Calculated properties

V2GaO4 (Fd-3m), +1% biaxial strain in the (110) plane / PET-MAD-S 1.6 (machine-learned potential) / strain-induced change in total energy 1.691 meV atom⁻¹ / average in-plane normal stress (+ tensile, − compressive) 2.729 GPa
alpha-gallium sesquioxide, -2.4% uniaxial strain along [11-20] / PET-OMAD-S (machine-learned potential) / strain-induced change in total energy 4.823 meV atom⁻¹ / uniaxial tensile stress (negative in compression) -6.539 GPa
O8 P2 Zn3 (C2/c), -2.4% uniaxial strain along [001] / MACE-MPA-0 (machine-learned potential) / strain-induced change in total energy 0.754 meV atom⁻¹ / uniaxial tensile stress (negative in compression) -0.701 GPa
alpha-lithium metagallate, -0.5% uniaxial strain along [0001] / PW91 / strain-induced change in total energy 0.147 meV atom⁻¹ / uniaxial tensile stress (negative in compression) -0.996 GPa
MoTe2, sheet, -1.6% uniaxial strain in its plane, at right angles to a shortest lattice vector / CHGNet 0.3.0+D3(BJ) (machine-learned potential) / strain-induced change in total energy 1.764 meV atom⁻¹ / in-plane uniaxial stress (+ tensile, − compressive) -1.052 N/m
Ge2P2Te, sheet, +2.4% biaxial strain in its plane / MACE-MPA-0 (machine-learned potential) / strain-induced change in total energy 14.40 meV atom⁻¹ / mean normal membrane stress (tension positive) 3.857 N/m
Hf3 N7 Zr4 (C2/m), +3% biaxial strain in the (001) plane / MACE-MPA-0 (machine-learned potential) / strain-induced change in total energy 27.49 meV atom⁻¹ / average in-plane normal stress (+ tensile, − compressive) 11.90 GPa
B2 TaMo, +1.5% biaxial strain in the (111) plane / EAM (force field) / strain-induced change in total energy 8.608 meV atom⁻¹ / average in-plane normal stress (+ tensile, − compressive) 5.454 GPa
Co1 Nb1 Pb1 (F-43m), +4.5% biaxial strain in the (110) plane, other dimensions held / PBE / strain-induced change in total energy 64.40 meV atom⁻¹ / average in-plane normal stress (+ tensile, − compressive) 10.74 GPa
A7 elemental antimony, +2.4% biaxial strain in the (0001) plane / PBE+D3 / strain-induced change in total energy 10.98 meV atom⁻¹ / average in-plane normal stress (+ tensile, − compressive) 2.267 GPa
ordered W0.5Mo0.5Te2, sheet, +1.6% biaxial strain in its plane / r2SCAN / strain-induced change in total energy 6.262 meV atom⁻¹ / mean normal membrane stress (tension positive) 1.662 N/m
Pb2BiNbO6 (Amm2), +2% uniaxial strain along [001], other dimensions held / PBE / strain-induced change in total energy 0.071 meV atom⁻¹ / uniaxial tensile stress (negative in compression) 0.398 GPa
Bi1 Sb3 Se2 Te4, sheet, +1% biaxial strain in its plane / PET-MAD-S 1.6+D3(BJ) (machine-learned potential) / strain-induced change in total energy 1.289 meV atom⁻¹ / mean normal membrane stress (tension positive) 0.674 N/m
zirconium(IV) oxide (P42/nmc), -1% biaxial strain in the (001) plane / SevenNet-l3i5 (machine-learned potential) / strain-induced change in total energy 3.826 meV atom⁻¹ / average in-plane normal stress (+ tensile, − compressive) -5.234 GPa
CuAu-ordered InGaSb2 (P-4m2), +1.6% uniaxial strain along [100] / PET-OMat-S (machine-learned potential) / strain-induced change in total energy 1.443 meV atom⁻¹ / uniaxial tensile stress (negative in compression) 0.869 GPa
Ga1 In1 P1 Sb1 (P3m1), +1% biaxial strain in the (0001) plane / PBE / strain-induced change in total energy 1.764 meV atom⁻¹ / average in-plane normal stress (+ tensile, − compressive) 1.235 GPa